Pb3Hg3Se2Te4 (P3m1) by DFT-PBEsol → calculated density 6.935 g/cm³, mean nearest-neighbor separation 2.847 angstrom, lattice parameter a 4.595 angstrom, c 24.77 angstrom, avg. NN distance at the Pb site (4 neighbors) 3.027 angstrom
alpha-CsCl (Pm-3m) by DFT-PBEsol → calculated density 4.169 g/cm³, mean nearest-neighbor separation 3.518 angstrom, lattice parameter a 4.063 angstrom, minimum distance from Cs to any other atom 3.518 angstrom [expt.: density = 3.97 g/cm³ (288 to 298 K), a = 4.11 Å (CsCl type)]
Li2FeCoO4 (I-4m2) by DFT-PBEsol → calculated density 5.002 g/cm³, mean nearest-neighbor separation 1.913 angstrom, lattice parameter a 3.951 angstrom, c 8.193 angstrom, minimum distance from Co to any other atom 1.907 angstrom
CSi2 (P3m1) by DFT-PBEsol → calculated density 2.993 g/cm³, mean nearest-neighbor separation 1.965 angstrom, lattice parameter a 3.181 angstrom, c 17.27 angstrom, avg. NN distance at the C site (4 neighbors) 1.923 angstrom
layered α-LiAlO2 by DFT-PBEsol → calculated density 3.401 g/cm³, mean nearest-neighbor separation 1.961 angstrom, lattice parameter a 2.803 angstrom, c 14.19 angstrom, avg. NN distance at the Al site (6 neighbors) 1.915 angstrom [expt.: density = 3.401 g/cm³ (α), a = 2.8, c = 14.216 Å (α)]
CdInS2Cl (P2/m) by DFT-r2SCAN → calculated density 4.472 g/cm³, mean nearest-neighbor separation 2.575 angstrom, lattice parameter a 4.208 angstrom, lattice parameter b 3.714 angstrom, c 7.924 angstrom, conventional unit cell angle β 101.5 °
Na3Li3Bi2 (P3m1) by DFT-PBE → calculated density 3.987 g/cm³, mean nearest-neighbor separation 3.007 angstrom, lattice parameter a 5.168 angstrom, c 9.144 angstrom, avg. NN distance at the Bi site (11 neighbors) 3.202 angstrom
frankdicksonite (BaF2) by DFT-PBE → calculated density 4.778 g/cm³, mean nearest-neighbor separation 2.705 angstrom, lattice parameter a 6.246 angstrom, avg. NN distance at the Ba site (8 neighbors) 2.705 angstrom [expt.: density = 4.88 g/cm³ (single crystal), a = 6.19 Å]
tetragonal BiOI (P4/nmm) by PBE+D3(BJ) → calculated density 8.005 g/cm³, mean nearest-neighbor separation 2.692 angstrom, lattice parameter a 4.002 angstrom, c 9.117 angstrom, avg. NN distance at the I site (18 neighbors) 3.872 angstrom [expt.: density = 7.92 g/cm³, a = 3.984, c = 9.128 Å (tetragonal)]
HfSnS4 (Cm) by DFT-r2SCAN → calculated density 4.556 g/cm³, mean nearest-neighbor separation 2.451 angstrom, lattice parameter a 15.48 angstrom, lattice parameter b 5.035 angstrom, c 8.280 angstrom, conventional unit cell angle β 106.0 °
CdMgSSe (R3m) by DFT-PBE → calculated density 3.913 g/cm³, mean nearest-neighbor separation 2.519 angstrom, lattice parameter a 4.213 angstrom, c 20.52 angstrom, avg. NN distance at the Mg site (4 neighbors) 2.551 angstrom
Ni2ZnO4 (I41/a) by DFT-PBEsol → calculated density 6.047 g/cm³, mean nearest-neighbor separation 1.908 angstrom, lattice parameter a 5.797 angstrom, c 8.066 angstrom, avg. NN distance at the Ni site (4 neighbors) 1.907 angstrom